crystal, symmetry, system, theory, remark, result, experiment
K2PtBr4, P4/mmm, -, "r²SCAN, of the electrons alone, at long wavelengths", -, birefringence 0.186; refractive index 1.740, -
LiAuS2, C2/m, -, r²SCAN, -, "electronic permittivity 10.02; lowest optical vibration at Γ 60 cm⁻¹; highest vibration at Γ, with the longitudinal shift 411 cm⁻¹", -
TaCO4, Cmmm, -, r²SCAN+rVV10, -, net moment 0.00 μB/atom, -
K2NiF5, P21/c, -, r²SCAN+U, -, bulk modulus 42 GPa, -
Ti3SnC, Pm-3m, -, r²SCAN, -, energy of formation -0.65 eV/atom, -
La4Pt3, R-3c, spin polarization neglected, r²SCAN, -, density 9.70 g/cm³; cohesive energy 5.81 eV/atom; states at Fermi level 0.82 per eV per atom, -
BeB2Se4, P42/m, -, "r²SCAN, of the electrons alone", -, refractive index 1.916; birefringence 0.292, -
ReTeS, F-43m, -, HSE, -, calculated band gap 0.61 eV, -
Li5NCl2, R-3m, -, r²SCAN, -, electronic permittivity by r2SCAN 3.40, -
OsPS, P21/c, -, "r²SCAN, of the electrons alone, at long wavelengths", -, refractive index 3.890; birefringence 0.151, -
LiAl3, P4/mmm, -, r²SCAN, -, density 2.24 g/cm³; energy above competing phases 45 meV/atom; cohesive energy 3.14 eV/atom; states at Fermi level 0.35 per eV per atom, -
Ba2BiScO6, Fm-3m, -, DD-r²SCANH with spin-orbit coupling, -, calculated band gap 4.36 eV, -
PdCuBe3Al, R3m, -, "a learned potential, on a structure that the potential relaxed and DFT didn't", -, "volume by a learned potential, on a structure that it relaxed and DFT didn't 10.39 Å³ per atom; formation energy by a learned potential, on a structure that it relaxed and DFT didn't -0.372 eV per atom; energy above rivals by a learned potential, on a structure that it relaxed and DFT didn't 13 meV per atom", -
TlBiO2, P2/c, -, HSE, -, volume 23.6 Å³/atom, -
NaLiF2, R-3m, -, "PBEsol, harmonic", -, "lowest optical phonon at Γ (negative if imaginary) by PBEsol 185 cm⁻¹; highest phonon at Γ without the LO shift by PBEsol 459 cm⁻¹; lowest phonon among the waves that double the cell (negative if imaginary) by PBEsol 98 cm⁻¹; most imaginary phonon (negative, or 0 if there is none) by PBEsol 0 cm⁻¹; top of the phonon spectrum by PBEsol 562 cm⁻¹; mean phonon frequency by PBEsol 256 cm⁻¹", -
Ti3AuN, Pm-3m, -, r²SCAN+rVV10, -, largest atomic moment 0.25 μB; magnetisation 0.20 T; size of the spin polarisation at Fermi level 64 %; lead of parallel spins over the best other order 8 meV per magnetic atom, -
Zn2NF, Pmc21, -, HSE, -, calculated band gap 2.65 eV, Zn2NF (phase not stated): band gap 2.8 eV
Sn2O3F2, C2/m, -, r²SCAN, -, net moment 0.00 μB/atom, -
CsTaWO6, P41, -, r²SCAN, -, density 7.01 g/cm³; energy above competing phases -40 meV/atom; cohesive energy 6.47 eV/atom, -
demicheleite-(I) (BiSI), Pnma, -, r²SCAN+rVV10, -, "hole mass in the heaviest direction 1.74 mₑ; holes' distance to the next band at their edge 0.11 eV; electrons' least distance to the next band, among the states near their edge 0.00 eV; holes' least distance to the next band, among the states near their edge 0.00 eV", -
Y2Mo3Pb4, Immm, -, r²SCAN, -, volume 24.4 Å³/atom, -
AgInS2, R-3m, -, r²SCAN+rVV10, -, "hole mass in the heaviest direction 0.61 mₑ; holes' distance to the next band at their edge 1.82 eV; electrons' least distance to the next band, among the states near their edge 3.00 eV; holes' least distance to the next band, among the states near their edge 0.07 eV; mean mass of the heavier carrier 0.49 mₑ; contrast between the electrons' and the holes' directions 2.3", -
LiPbCl3, R3c, -, r²SCAN, without LO-TO splitting, top optical phonon 268 cm-1, -
Cs2Na3(CN2)2(N3), P1, -, r²SCAN, without LO-TO splitting, top optical phonon 2134 cm-1, -